1. RbMgBr3 (rubidium magnesium bromide) (P6_3/mmc, #194): r²SCAN+rVV10 Mg–Br nearest-neighbor distance 2.65 Å, Rb–Br nearest-neighbor distance 3.70 Å
2. BaPb(SO4)2 (Pmc21): DFT-r2SCAN S–O nearest-neighbor distance 1.46 Å, Pb–O nearest-neighbor distance 2.67 Å, Ba–O nearest-neighbor distance 2.73 Å
3. Sr2Pd4Si3 (strontium palladium silicide) (Cmce, #64): DFT-r2SCAN Pd–Si nearest-neighbor distance 2.46 Å, Sr–Pd nearest-neighbor distance 3.00 Å
4. MgTe (magnesium telluride) (Cmcm, #63): r²SCAN+rVV10 Mg–Te nearest-neighbor distance 2.82 Å
5. La-Ir-In compound La6Ir3In (P2_1/m, #11): DFT-r2SCAN La–Ir nearest-neighbor distance 2.80 Å, La–In nearest-neighbor distance 3.41 Å
6. Sc-Co-Pd compound Sc4CoPd3 (P4/mmm, #123): DFT-r2SCAN Sc–Co nearest-neighbor distance 2.76 Å, Sc–Pd nearest-neighbor distance 2.81 Å
7. Sc3PdSi3 (scandium palladium silicide) (C2/m, #12): DFT-r2SCAN first-neighbor distance r(Si–Si) 2.34 Å, Pd–Si nearest-neighbor distance 2.40 Å, Sc–Si nearest-neighbor distance 2.77 Å
8. C20H28Na2O26Zn (C2/m, #12): r²SCAN+rVV10 H–O nearest-neighbor distance 0.97 Å, H–C nearest-neighbor distance 1.08 Å, C–O nearest-neighbor distance 1.22 Å, first-neighbor distance r(C–C) 1.39 Å, Zn–O nearest-neighbor distance 2.05 Å, Na–O nearest-neighbor distance 2.28 Å